At the DFT-PBEsol level, Ca substituting for Sr in Sr2Pt3AgAl4 in P-4m2 (1 in 8) shows a density of states N(E) averaged over approximately EF ± 0.4 eV of 0.540 states/eV per atom.

According to DFT-HSE06, a tin-on-titanium substitution in Ti2InN MAX phase (1 in 16) has a density of states N(E) averaged over approximately EF ± 0.4 eV of 0.360 states/eV per atom.

At the DFT-r2SCAN level, PdPt3P2Te6 in C2/m shows a density of states N(E) averaged over approximately EF ± 0.4 eV of 0.337 states/eV per atom and a mixing enthalpy with respect to P-3m1 Pd2PTe3 and P-3m1 Pt2PTe3 of 3.522 meV per atom.

At the DFT-PBEsol level, a neutral palladium-on-rhodium antisite defect in trigonal Rh2Pd7 in P-31m (27-atom cell) shows a density of states N(E) averaged over approximately EF ± 0.4 eV of 1.713 states/eV per atom.

According to HISS, monoclinic GdPtAl4Ge2 in C2/m has a density of states N(E) averaged over approximately EF ± 0.4 eV of 0.151 states/eV per atom, a spin polarization around the Fermi energy of 10.62 % and a maximum site-projected spin moment of 7.095 Bohr magnetons.

According to BEEF-vdW, a neutral copper interstitial in tetragonal TiCuSb in I4/mmm (30-atom cell) has a density of states N(E) averaged over approximately EF ± 0.4 eV of 0.670 states/eV per atom.

At the DFT-HSE06 level, W substituting for Ta (site 2 of 2) in K2BaTa3O9 in P-3m1 (1 in 6) shows a density of states N(E) averaged over approximately EF ± 0.4 eV of 0.139 states/eV per atom.

At the r2SCAN+SOC level, the neutral boron interstitial in rhombohedral Pt3Cu4 in R3 (28-atom cell) shows a density of states N(E) averaged over approximately EF ± 0.4 eV of 0.494 states/eV per atom.

According to DFT-r2SCAN, a neutral aluminum-on-copper antisite defect (next to 8 Al and 3 Cu) in trigonal Ni2Cu4Al9 in P-3m1 (45-atom cell) has a density of states N(E) averaged over approximately EF ± 0.4 eV of 0.256 states/eV per atom.

At the r2SCAN+rVV10 level, an oxygen-on-nitrogen substitution (site 2 of 2) in rhombohedral Hf5N4 in R-3m (1 in 16) shows a density of states N(E) averaged over approximately EF ± 0.4 eV of 0.396 states/eV per atom.

At the HSE12 level, a zinc-on-nickel substitution (site 3 of 4) in monoclinic Fe3Co2Ni7 in Pm (1 in 14) (remark: doubtful: the cells may be in different spin or electronic states, so their differences needn't come from the stated change) shows a density of states N(E) averaged over approximately EF ± 0.4 eV of 0.179 states/eV per atom, a spin polarization around the Fermi energy of -3.41 %, a M_tot per cell of 36.75 Bohr magnetons and a maximum site-projected spin moment of 3.455 Bohr magnetons.

According to DFT-r2SCAN, a gallium-on-aluminum substitution (site 1 of 4) in trigonal Sr3CaAl8 in P3m1 (1 in 24) has a density of states N(E) averaged over approximately EF ± 0.4 eV of 0.452 states/eV per atom.

At the r2SCAN+SOC level, a neutral silicon interstitial in tetragonal Mg2LaSi2 in P4/mmm (40-atom cell) shows a density of states N(E) averaged over approximately EF ± 0.4 eV of 0.316 states/eV per atom.

According to DFT-HSE06, a neutral nickel monovacancy (12-fold site) in orthorhombic TiNi3Si4 in Pmc2_1 (32-atom cell) has a density of states N(E) averaged over approximately EF ± 0.4 eV of 0.305 states/eV per atom.

At the MS1 level, a hafnium-on-scandium substitution (8-fold site) in hexagonal Sc5Si3 in P6_3/mcm (1 in 30) shows a density of states N(E) averaged over approximately EF ± 0.4 eV of 0.586 states/eV per atom.

According to vdW-DF-cx, CsCl-type RhIn in Pm-3m has a density of states N(E) averaged over approximately EF ± 0.4 eV of 0.517 states/eV per atom.

According to WC, delafossite PtCoO2 has a density of states N(E) averaged over approximately EF ± 0.4 eV of 0.283 states/eV per atom.

At the DFT-r2SCAN level, a neutral gallium-on-titanium antisite defect in trigonal Ti3Co2Ga3 in P31m (24-atom cell) shows a density of states N(E) averaged over approximately EF ± 0.4 eV of 0.554 states/eV per atom.

At the DFT-PBEsol level, a lithium-on-manganese substitution in orthorhombic MnFeCo3Ni3 in Pmmm (1 in 4) shows a density of states N(E) averaged over approximately EF ± 0.4 eV of 1.224 states/eV per atom, a spin polarization around the Fermi energy of -14.88 %, a M_tot per cell of 39.74 Bohr magnetons and a maximum site-projected spin moment of 2.689 Bohr magnetons.

According to DFT-HSE06, a nitrogen-on-carbon substitution (site 1 of 2) in hexagonal Hf4AlC3 in P6_3/mmc (16.7% N) has a density of states N(E) averaged over approximately EF ± 0.4 eV of 0.225 states/eV per atom.

At the SG4 level, orthorhombic Hf2Zr5MoC4N4 in Fmm2 (close pair) shows a density of states N(E) averaged over approximately EF ± 0.4 eV of 0.272 states/eV per atom.

According to DFT-r2SCAN, an indium-on-tin substitution in A15 niobium-three-tin (1 in 8) has a density of states N(E) averaged over approximately EF ± 0.4 eV of 1.114 states/eV per atom.

At the DFT-PBEsol level, orthorhombic Ni3Ag5 in Cmmm shows a density of states N(E) averaged over approximately EF ± 0.4 eV of 1.228 states/eV per atom, a spin polarization around the Fermi energy of -25.12 %, a shear modulus (VRH average) of 43.13 GPa, an isotropic Young's modulus in the Voigt–Reuss–Hill (VRH) scheme of 117.8 GPa, a maximum phonon frequency at Γ (simulation cell) of 223.6 cm-1 and a maximum site-projected spin moment of 0.284 Bohr magnetons.

At the optB86b-vdW level, tetragonal Ta3PdPt2 in P4/mmm shows a density of states N(E) averaged over approximately EF ± 0.4 eV of 0.633 states/eV per atom.

At the rVV10 level, an iodine-on-tellurium substitution (site 3 of 4) in trigonal NbMo2Se2Te4 in P3m1 (1 in 16) (remark: doubtful: the cells may differ in a second way, such as a distortion that only some of them made, so their differences needn't come from the stated change) shows a density of states N(E) averaged over approximately EF ± 0.4 eV of 0.467 states/eV per atom.

According to r2SCAN+SOC, a neutral tantalum monovacancy (site 2 of 2) in hexagonal Ta3PbS6 in P6_3/mcm (40-atom cell) has a density of states N(E) averaged over approximately EF ± 0.4 eV of 0.308 states/eV per atom.

At the r2SCAN+rVV10 level, Y substituting for Nb in Nb3Te in Pm-3n (1 in 24) shows a density of states N(E) averaged over approximately EF ± 0.4 eV of 0.484 states/eV per atom.

At the DFT-PBEsol level, V2AlC MAX phase in P63/mmc shows a density of states N(E) averaged over approximately EF ± 0.4 eV of 0.540 states/eV per atom.

According to DFT-PBEsol, tetragonal PtAgCuAl9 in P4mm has a density of states N(E) averaged over approximately EF ± 0.4 eV of 0.303 states/eV per atom.

At the WC level, a rhodium-on-cobalt substitution in tetragonal Co2CuSi2 in P4/mbm (1 in 12) shows a density of states N(E) averaged over approximately EF ± 0.4 eV of 0.334 states/eV per atom.

According to DFT-PBEsol, Ag substituting for Ir in Ti2CrIr in Fm-3m (1 in 8) has a density of states N(E) averaged over approximately EF ± 0.4 eV of 0.898 states/eV per atom, a spin polarization around the Fermi energy of -29.13 %, a M_tot per cell of 3.819 Bohr magnetons and a maximum site-projected spin moment of 0.701 Bohr magnetons.

According to DFT-r2SCAN, a nickel-on-platinum substitution in trigonal PtAs in P-3m1 (1 in 18) has a density of states N(E) averaged over approximately EF ± 0.4 eV of 0.390 states/eV per atom.